r²SCAN+rVV10 run on ordered GeSe0.875S0.125 (P-1, No. 2), temp. 600 K finished: lattice thermal conductivity = 1.9 W/m·K, lattice thermal conductivity without isotope scattering = 1.9 W/m·K, phonon thermal conductivity for a grain size of 100 nm = 1.6 W/m·K, phonon thermal diffusivity = 1.1 mm²/s, isochoric heat capacity Cv = 1.75 MJ/(m³ K), heat-capacity-weighted anharmonic phonon linewidth as a percentage of frequency = 2.3
r²SCAN+rVV10 run on K4CdP2 (R-3m), at 300 K finished: phonon thermal conductivity along the a axis = 1.6 W/m·K, κL along b = 1.6 W/m·K, lattice thermal conductivity κl in the c direction = 1.4 W/m·K
r²SCAN+rVV10 run on Rb2CuTaSe4 (Fddd, No. 70), temp. 300 K finished: lattice thermal conductivity = 0.74 W/m·K, lattice thermal conductivity without isotope scattering = 0.75 W/m·K, phonon thermal conductivity for a grain size of 100 nm = 0.62 W/m·K, phonon thermal diffusivity = 0.57 mm²/s, isochoric heat capacity Cv = 1.31 MJ/(m³ K), heat-capacity-weighted anharmonic phonon linewidth as a percentage of frequency = 4.2
r²SCAN+rVV10 run on NbS2Cl2 (C2/m), at 300 K finished: lattice thermal conductivity = 6.8 W/m·K, lattice thermal conductivity without isotope scattering = 6.9 W/m·K, phonon thermal conductivity for a grain size of 100 nm = 4.2 W/m·K, phonon thermal diffusivity = 4.0 mm²/s, isochoric heat capacity Cv = 1.68 MJ/(m³ K), heat-capacity-weighted anharmonic phonon linewidth as a percentage of frequency = 0.93
r²SCAN run on Ca2TiO4 (Pnma, No. 62), temp. 300 K finished: phonon thermal conductivity along the a axis = 4.3 W/m·K, κL along b = 7.3 W/m·K, lattice thermal conductivity κl in the c direction = 7.5 W/m·K
r²SCAN run on Zr3N4 (R-3m, No. 166), temp. 300 K finished: phonon thermal conductivity along the a axis = 5.3 W/m·K, κL along b = 5.3 W/m·K, lattice thermal conductivity κl in the c direction = 4.5 W/m·K
r²SCAN+rVV10 run on Mg2CdSeS2 (Cmc21, No. 36), temp. 300 K finished: phonon thermal conductivity along the a axis = 5.5 W/m·K, κL along b = 6.3 W/m·K, lattice thermal conductivity κl in the c direction = 7.5 W/m·K
r²SCAN+rVV10 run on InGeAsS (P3m1, No. 156), temp. 600 K finished: phonon thermal conductivity along the a axis = 9.2 W/m·K, κL along b = 9.2 W/m·K, lattice thermal conductivity κl in the c direction = 1.0 W/m·K
r²SCAN run on Ga2Se2S (Cc, No. 9), temp. 300 K finished: lattice thermal conductivity = 4.0 W/m·K, lattice thermal conductivity without isotope scattering = 4.1 W/m·K, phonon thermal conductivity for a grain size of 100 nm = 2.2 W/m·K, phonon thermal diffusivity = 2.6 mm²/s, isochoric heat capacity Cv = 1.57 MJ/(m³ K), heat-capacity-weighted anharmonic phonon linewidth as a percentage of frequency = 1.2
r²SCAN run on BeP2 (P41212, No. 92), temp. 300 K finished: phonon thermal conductivity along the a axis = 67 W/m·K, κL along b = 67 W/m·K, lattice thermal conductivity κl in the c direction = 47 W/m·K
r²SCAN+U run on BiCrSnO6 (P42nm), at 600 K finished: phonon thermal conductivity along the a axis = 8.7 W/m·K, κL along b = 8.7 W/m·K, lattice thermal conductivity κl in the c direction = 9.4 W/m·K
r²SCAN run on Sr5Ga6O14 (P21/c), at 300 K finished: lattice thermal conductivity = 1.4 W/m·K, lattice thermal conductivity without isotope scattering = 1.5 W/m·K, phonon thermal conductivity for a grain size of 100 nm = 1.3 W/m·K, phonon thermal diffusivity = 0.64 mm²/s, isochoric heat capacity Cv = 2.25 MJ/(m³ K), heat-capacity-weighted anharmonic phonon linewidth as a percentage of frequency = 3.3